Computed values

When B2NP (space group P-4m2, tetragonal) ((110) plane strained biaxially by +3%) is calculated with DFT (PBEsol), the lowest ω_opt(Γ) (< 0 if imaginary) is 246.9 cm-1.
When Hg3MgSe4 (space group R3m, rhombohedral) is calculated with DFT (PBEsol), the lowest ω_opt(Γ) (< 0 if imaginary) is 19.15 cm-1.
We ran SevenNet-l3i5+D3(BJ) (machine-learned potential) on Ag2CdSiSe4 (space group I-42m, tetragonal) and found that its lowest ω_opt(Γ) (< 0 if imaginary) is 19.61 cm-1.
We ran DFT (r2SCAN) on LaRu2GeP (space group I4mm) (-1% biaxial strain in the (001) plane) and found that its lowest ω_opt(Γ) (< 0 if imaginary) is 112.6 cm-1.
When ScGaN2 (space group P-3m1, trigonal) is calculated with DFT (PBEsol), the lowest ω_opt(Γ) (< 0 if imaginary) is 83.57 cm-1.
We ran DFT (PBEsol) on Ba2ZnGe (space group Amm2) and found that its lowest ω_opt(Γ) (< 0 if imaginary) is 57.35 cm-1.
When B2 RhAl (space group Pm-3m) (-3% biaxial strain in the (110) plane) is calculated with DFT (r2SCAN), the lowest ω_opt(Γ) (< 0 if imaginary) is 273.8 cm-1.
We ran DFT (r2SCAN) on Mg2HgZn2Se5 (space group R3m, rhombohedral) (+2% axial strain in the [11-20] direction) and found that its lowest ω_opt(Γ) (< 0 if imaginary) is 20.58 cm-1.
We ran DFT (PBEsol) on TaIrCu (space group Imm2, orthorhombic) and found that its lowest ω_opt(Γ) (< 0 if imaginary) is 113.0 cm-1.
We ran DFT (PBEsol) on MgWF6 (space group Fm-3m) and found that its lowest ω_opt(Γ) (< 0 if imaginary) is 34.67 cm-1.
When BeZn2STe2 (space group P63mc, hexagonal) is calculated with PBEsol+D3(BJ), the lowest ω_opt(Γ) (< 0 if imaginary) is 31.16 cm-1.
When Ca2Cu2AsSb (space group P-6m2) is calculated with MACE-MPA-0 (machine-learned potential), the lowest ω_opt(Γ) (< 0 if imaginary) is 55.21 cm-1.
When B3 AlSb ((110) plane strained biaxially by +1.6%) is calculated with DFT (PBEsol), the lowest ω_opt(Γ) (< 0 if imaginary) is 300.9 cm-1, the orientation-averaged phonon thermal conductivity at 300 K is 40.72 W/mK and the κ_l,avg (300 K, no isotope scattering) is 41.95 W/mK. Experimentally, unstrained AlSb (cubic, F-43m) has a thermal conductivity of 0.57 W/(cm K) (300 K).
We ran DFT (PBEsol) on Hf2Ti3Rh (space group R-3m, rhombohedral) and found that its lowest ω_opt(Γ) (< 0 if imaginary) is 102.3 cm-1, its ab-plane electron-phonon resistivity at 300 K is 81.70 μΩ cm, its phonon-limited electrical resistivity ρ_c at 300 K is 59.38 μΩ cm, its total EPC strength λ is 0.608 and its electron mean free path (EMFP) at 300 K is 2.152 nm.
We ran EAM (force field) on TiTa4Mo (space group C2/m, monoclinic) (-0.75% axial strain in the [100] direction) and found that its lowest ω_opt(Γ) (< 0 if imaginary) is 79.66 cm-1.
When L12-ordered Ni3Co is calculated with SevenNet-0 (machine-learned potential), the lowest ω_opt(Γ) (< 0 if imaginary) is 194.1 cm-1.
We ran DFT (PBEsol) on Ruddlesden-Popper Ba2ZrO4 and found that its lowest ω_opt(Γ) (< 0 if imaginary) is 77.88 cm-1.
We ran DFT (r2SCAN) on Ca6SnS8 (space group Fm-3m, cubic) and found that its lowest ω_opt(Γ) (< 0 if imaginary) is 100.8 cm-1, its relative permittivity ε_r (electronic contribution, averaged over directions) is 4.675, its directionally averaged long-wavelength refractive index is 2.162 and its refractive index difference n_e − n_o is 0.000.
We ran hybrid DFT (HSE06) on InZr3 (space group I4/mmm, tetragonal) and found that its lowest ω_opt(Γ) (< 0 if imaginary) is 113.5 cm-1.
We ran DFT (r2SCAN) on K2ClBr (space group R-3m, rhombohedral) and found that its lowest ω_opt(Γ) (< 0 if imaginary) is 89.64 cm-1.
When Pb3W2N6 (space group I4/mmm, tetragonal) (using the Ca3W2N6 cell parameters) is calculated with DFT (PBEsol), the lowest ω_opt(Γ) (< 0 if imaginary) is 41.91 cm-1.
When CaYC4 (space group Cmmm, orthorhombic) (+3% axial strain in the [001] direction) is calculated with N12, the lowest ω_opt(Γ) (< 0 if imaginary) is -130.7 cm-1.
We ran PET-OMat-S (machine-learned potential) on HfTiPd2W2 (space group Imm2, orthorhombic) and found that its lowest ω_opt(Γ) (< 0 if imaginary) is -35.42 cm-1.
When ZrCoNiSi2 (space group I-4m2, tetragonal) (under uniaxial strain of +2% in the [001] direction, other dimensions fixed) is calculated with PET-OMat-S (machine-learned potential), the lowest ω_opt(Γ) (< 0 if imaginary) is 153.6 cm-1.
We ran DFT (r2SCAN) on Zn2SnGeAs4 (space group I-4, tetragonal) and found that its lowest ω_opt(Γ) (< 0 if imaginary) is 69.86 cm-1.
When LiBaSF (space group P4/nmm) is calculated with DFT (r2SCAN), the lowest ω_opt(Γ) (< 0 if imaginary) is 82.10 cm-1, the relative permittivity ε_r (electronic contribution, averaged over directions) is 3.593, the directionally averaged long-wavelength refractive index is 1.895 and the refractive index difference n_e − n_o is -0.067.
When TiRhAg2 (space group I4/mmm, tetragonal) (under an applied pressure of 3 GPa) is calculated with DFT (PBEsol), the lowest ω_opt(Γ) (< 0 if imaginary) is 92.72 cm-1.
When Cu3In (space group I4/mmm) (on the lattice of Cu3Al) is calculated with HSE12, the lowest ω_opt(Γ) (< 0 if imaginary) is 132.5 cm-1.
When SnZrS2Te2 (space group Cm, monoclinic) is calculated with HSE06+D3(BJ), the lowest ω_opt(Γ) (< 0 if imaginary) is 40.21 cm-1.
We ran PET-OMat-S (machine-learned potential) on Hf2CS (space group R3m) and found that its lowest ω_opt(Γ) (< 0 if imaginary) is 136.5 cm-1.
When SnGe3S2Se2 (space group R3m, rhombohedral) ((0001) plane strained biaxially by -1.5%) is calculated with DFT (r2SCAN) (remark: doubtful: it relaxed to a cell whose proportions differ from the given one's by over 8%), the lowest ω_opt(Γ) (< 0 if imaginary) is 34.88 cm-1.
When Bi2TiO5 (space group Cmc21, orthorhombic) is calculated with PET-OMat-S (machine-learned potential), the lowest ω_opt(Γ) (< 0 if imaginary) is 59.16 cm-1.